PET-OMat-S (machine-learned potential) run on SrCo₃O₄ (No. 221) finished: isotropic shear modulus μ (Hill approximation) = 64.27 GPa, Young's modulus E in the Hill approximation = 165.8 GPa, elastic constant C11 = 225.8 GPa, elastic constant C12 = 84.28 GPa, elastic constant C44 = 60.28 GPa, polycrystalline Poisson's ratio ν (Hill average) = 0.290
PET-OMat-S (machine-learned potential) run on cubic perovskite strontium ferrate(IV) finished: isotropic shear modulus μ (Hill approximation) = 84.80 GPa, Young's modulus E in the Hill approximation = 208.3 GPa, elastic constant C11 = 235.4 GPa, elastic constant C12 = 73.92 GPa, elastic constant C44 = 87.63 GPa, polycrystalline Poisson's ratio ν (Hill average) = 0.228